Task: estimate the HSE06 result for Mn on Si's site in diamond cubic Si (space group Fd-3m) (with the pure elements as reservoirs) (remark: a hybrid suits this metal reservoir poorly; not checked against measurements).
Answer: defect formation energy at mid-gap 1.91 eV, stable charge state q at midgap EF 0.00 e, formation energy at the VBM for charge state +1 1.76 eV, formation energy at the VBM for charge state 0 1.91 eV and formation energy at the VBM for charge state -1 2.59 eV

Q: What does r2SCAN with HSE06 band edges give for an Au atom occupying an Y lattice site in cubic O3Y2 (space group #206) (substitutional on Wyckoff site 24d with 6 oxygen atoms around it at a mean 2.28 Å, each species in equilibrium with its pure element) (remark: not checked against measurements)?
A: The defect formation energy at mid-gap is 10.29 eV and the stable charge state q at midgap EF is -2 e.

Task: estimate the rev-vdW-DF2 with HSE06 band edges result for Fe on In's site in zinc-blende InP (space group F-43m) (with the pure elements as reservoirs) (remark: not checked against measurements).
Answer: defect formation energy at mid-gap 1.29 eV and stable charge state q at midgap EF 0.00 e

Q: What does rev-vdW-DF2 with HSE06 band edges give for a H atom occupying a Se lattice site in cristobalite-like GeSe2 (space group #122) (chemical potentials referenced to the elemental phases) (remark: not checked against measurements)?
A: The defect formation energy at mid-gap is 1.21 eV and the stable charge state q at midgap EF is -1 e.

Q: What does rev-vdW-DF2 with HSE06 band edges give for a S atom occupying a N lattice site in hexagonal BN (chemical potentials referenced to the elemental phases) (remark: not converged with the cell's size; not checked against measurements)?
A: The defect formation energy at mid-gap is 4.76 eV and the stable charge state q at midgap EF is 1 e.

Q: What does r2SCAN with HSE06 band edges give for an Er atom occupying a Ti lattice site in rutile O2Ti (space group #136) (chemical potentials referenced to the elemental phases) (remark: the guest's 4f shell is frozen; not checked against measurements)?
A: The defect formation energy at mid-gap is 0.85 eV and the stable charge state q at midgap EF is -1 e.

Q: What does r2SCAN+rVV10 with HSE06 band edges give for a Ti atom occupying a Ge lattice site in alpha-GeSe (chemical potentials referenced to the elemental phases) (remark: not checked against measurements)?
A: The defect formation energy at mid-gap is -0.95 eV and the stable charge state q at midgap EF is 0.00 e.

Task: estimate the rev-vdW-DF2 with HSE06 band edges result for Bi on Se's site in 2H-WSe2 (space group P63/mmc) (with the pure elements as reservoirs) (remark: not checked against measurements).
Answer: defect formation energy at mid-gap 2.17 eV and stable charge state q at midgap EF -1 e